DFT results

revTPSS run on Sc2AlN3 (No. 139) (remark: doubtful: the gap is so narrow that the bands may be inverted) finished: directionally averaged hole effective mass (harmonic mean) = 0.338 m0
PBE run on cesium tetrachloropalladate(II) (No. 123), neutral V_{Cl}, 28-atom supercell finished: net spin magnetic moment per cell = 1 μ_B, maximum spin magnetic moment on a single atom = 0.670 μ_B
PBEsol run on perovskite potassium magnesium trifluoride (No. 221), Sb_{Mg}, substitution level 1/7 finished: ΔE_sub = 7.57 eV
PBE+D3(BJ) run on NbWS2Se2 (No. 156) finished: DOS within ~0.4 eV of E_F = 0.385 states/eV per atom
LDA run on Co3Al8 (100) (No. 12), 8.0 Å slab finished: average nearest-neighbour interatomic distance = 2.390 Å, geometric slab thickness excluding atomic radii = 7.554 Å, minimum nearest-neighbour distance = 2.341 Å
PBE run on B33 ZrNi (001) (No. 63), 4.0 Å slab finished: electron work function = 3.92 eV
LDA run on half-Heusler ScAuSn (F-43m) (remark: doubtful: it includes the strain energy of another functional's geometry) finished: E_f = -0.87 eV/atom
optB88-vdW run on IrNi3 (11-20) (No. 166), 7.8 Å slab finished: electron work function = 4.52 eV
PBEsol run on PdNiGe2, film with its surfaces parallel to the (100) planes, approximately 9 Å thick, indexed in the ordered unit cell, with Co on the outermost Ni sites finished: electron work function = 4.68 eV
LDA run on C40 VSi2 (P6422), (0001) surface, 4.2 Å film (remark: doubtful: it includes the strain energy of another functional's geometry) finished: surface energy = 2.41 J/m^2
optB86b-vdW run on B2 ZrRu (No. 221), neutral V_{Ru}, 32-atom supercell finished: DOS within ~0.4 eV of E_F = 0.426 states/eV per atom
PBEsol run on RhCuAl2 (No. 123), Fe_{Rh}, Fe doping level: 25% finished: DOS within ~0.4 eV of E_F = 0.369 states/eV per atom, net spin magnetic moment per cell = 0.000 μ_B, maximum spin magnetic moment on a single atom = 0.000 μ_B, near-E_F spin polarization = 2.18 %
optB88-vdW run on WRuIr2O8 (No. 65), neutral C_{i}, 24-atom supercell, referenced to the pure elements (remark: doubtful: it includes the strain energy of another functional's geometry) finished: formation energy E_f = 2.77 eV
PBE+rVV10L run on CoSbO4 (110) (No. 74), 8.4 Å slab finished: EA = 5.07 eV
PBE+D4+U run on rock salt gadolinium monosulfide (110), 9.8 Å slab (remark: not the ground state; doubtful) finished: DOS within ~0.2 eV of E_F = 0.534 states/eV per atom, near-E_F spin polarization = 36.80 %
rVV10 run on MgPbO2 (No. 99) finished: m_e* = 0.36 m0